The recoil ejection of MoF from the surface of (100)-oriented molybdenum with 7.6 × 10¹⁴ fluorine atoms/cm² added to its bare surface (outward-normal kick to the whole MoF group incl. shared ligands, 8 Mo-Mo and 1 F-Mo bonds to the surface, Mo 1.60 Å below the highest atom, 0.79 nm² cell, 0 K, single trajectory at 7.767 eV recoil) was studied in r²SCAN molecular dynamics, where its sum of the sphere-projected local magnetic moments on the MoF at 15.51 fs equals 0.00 Bohr magnetons, its sum of the sphere-projected local magnetic moments on the MoF at 32.62 fs equals 2.79 Bohr magnetons, its sum of the sphere-projected local magnetic moments on the MoF at 51.42 fs equals 3.32 Bohr magnetons, its sum of the sphere-projected local magnetic moments on the MoF at 73.06 fs equals 3.62 Bohr magnetons, its sum of the sphere-projected local magnetic moments on the MoF at 102.48 fs equals 3.74 Bohr magnetons and its sum of the sphere-projected local magnetic moments on the MoF at 134.8 fs equals 3.86 Bohr magnetons.